DFT results

r2SCAN meta-GGA predicts that PtIn2 (space group Fm-3m) (remark: not checked against measurements) has a ballistic conductance per area (across the (001) plane) of 0.799 ×10¹⁵ S/m², a ballistic conductance per area (across the (110) plane) of 0.765 ×10¹⁵ S/m², a ballistic conductance per area (across the (111) plane) of 0.804 ×10¹⁵ S/m² and a ballistic conductance per area (mean over all planes) of 0.789 ×10¹⁵ S/m².
LAK gives In1 La2 Ni2 (space group Pbam, no. 55) (r2SCAN-optimized geometry with lattice parameters c < a < b) a ballistic conductance per area (across the (001) plane) of 0.427 ×10¹⁵ S/m², a ballistic conductance per area (across the (100) plane) of 0.253 ×10¹⁵ S/m², a ballistic conductance per area (across the (010) plane) of 0.300 ×10¹⁵ S/m², a ballistic conductance per area (across the (110) plane) of 0.271 ×10¹⁵ S/m², a ballistic conductance per area (across the (101) plane) of 0.400 ×10¹⁵ S/m² and a ballistic conductance per area (across the (011) plane) of 0.426 ×10¹⁵ S/m².
DFT (PBEsol) gives Zr2Ga3 (space group Fdd2) (r2SCAN structure, axes c < a < b) a ballistic conductance per area (across the (111) plane) of 0.437 ×10¹⁵ S/m².
r2SCAN meta-GGA gives Ag1 Ca1 (space group Cmcm, no. 63) (r2SCAN-relaxed structure, a < c < b) a ballistic conductance per area (across the (111) plane) of 0.577 ×10¹⁵ S/m².